A neutral V_{I} center in Cs₂ZrBr₅I (I4mm, tetragonal) (36-atom supercell, elemental reference states) was studied in DFT (r2SCAN), where its defect formation energy equals 2.7 eV. Within DFT-PBEsol, a neutral Oᵢ center in GeAl₂O₄ (Ama2, orthorhombic) (42-atom supercell, elemental reference states) is found to have a defect formation energy of -1.1 eV. A neutral V_{As} center (site 3 of 4) in Te₃As₄ (C2/m, monoclinic) (supercell of 42 atoms, under arsenic-rich conditions) was studied in PBEsol+D3 (remark: doubtful: it includes the strain energy of another functional's geometry), where its defect formation energy equals 1.9 eV. A neutral Se-on-Mo antisite (next to 6 S) in WMo3S4Se4 (P-6m2) (36-atom cell, from the pure elements) was studied in rev-vdW-DF2, where its defect formation energy equals 5.6 eV. Within DFT (r2SCAN), a neutral V_{Zn} center in Cs₂SnZn₂Te₄ (P-1, triclinic) (27-atom supercell, elemental reference states) (remark: doubtful: it includes the strain energy of another functional's geometry) is found to have a defect formation energy of 1.0 eV. Within MS-PBEl, a neutral Nᵢ center in MgTa₂Pd₉ (P4/mmm, tetragonal) (24-atom supercell, elemental reference states) (remark: doubtful: it includes the strain energy of another functional's geometry) is found to have a defect formation energy of 1.6 eV. A neutral V_{F} center in AuAgF₆ (P312, trigonal) (24-atom supercell, elemental reference states) was studied in hybrid DFT (HSE06) (remark: doubtful: it includes the strain energy of another functional's geometry), where its defect formation energy equals 0.7 eV. A neutral V_{Al} center (site 4 of 5) in Pt₃NiCuAl₇ (Amm2, orthorhombic) (24-atom supercell, elemental reference states) was studied in optB88-vdW (remark: doubtful: it includes the strain energy of another functional's geometry), where its defect formation energy equals 2.2 eV. A neutral Zn_{Al} center in Y₂ZnAl (Fm-3m, cubic) (32-atom supercell, elemental reference states) was studied in PET-OMAD-S (machine-learned potential), where its defect formation energy equals 0.2 eV. Within optB86b-vdW, a neutral V_{Te} center (next to 3 Ga) in Ga₂AlTe₃ (C2/m, monoclinic) (36-atom supercell, elemental reference states) (remark: doubtful: it includes the strain energy of another functional's geometry) is found to have a defect formation energy of 2.2 eV. A neutral V_{Mo} center in MoNi₆Al (P4/mmm, tetragonal) (32-atom supercell, elemental reference states) was studied in hybrid DFT (HSE06) (remark: doubtful: it includes the strain energy of another functional's geometry), where its defect formation energy equals 0.3 eV. A neutral Ba vacancy (site 1 of 2) in Ba3TaSn2O9 (P2/m) (30-atom cell, from the pure elements) was studied in DFT-PBEsol, where its defect formation energy equals 3.6 eV.